Within ωB97X, B4PAs2Sb (Pmm2, #25) (+1% biaxial strain in the (100) plane) is found to have a calculated E_g of 5.88 eV.
Ag7Cu (Fmmm) was studied in DFT (r2SCAN), where its a equals 5.751 Å, its unit cell dimension b equals 8.108 Å, its cell length c equals 11.40 Å, its mass density equals 10.23 g/cm3 and its avg. NN distance r_NN equals 2.796 Å.
RhRuMgSi (F-43m, #216) was studied in DFT (r2SCAN), where its volume equals 13.1 Å³ per atom.
Within r2SCAN+D3(BJ), LaHCl2 (R3m, #160) is found to have a calculated E_g of 4.67 eV.
InAuNi2 (P4/mmm, #123) was studied in DFT-PBEsol, where its calculated E_g equals 0.00 eV.
Within r2SCAN+rVV10, ReK2RbO4 (I-4, #82) (+1.6% biaxial strain in the (001) plane) is found to have a volume of 18.9 Å³ per atom.
CoTeI (Pmmn) (at 2 GPa) was studied in r2SCAN+rVV10, where its lowest Γ-point phonon frequency excluding acoustic modes (imaginary reported as negative) equals 54.92 1/cm.
Zr4CN2 (I-4m2, #119) was studied in DFT (r2SCAN), where its phonon contribution to the basal-plane electrical resistivity at 300 K equals 53.82 μΩ·cm, its c-axis ρ_e-ph at 300 K equals 49.67 μΩ·cm, its electron-phonon coupling parameter equals 0.901 and its electron MFP at 300 K equals 2.542 nm.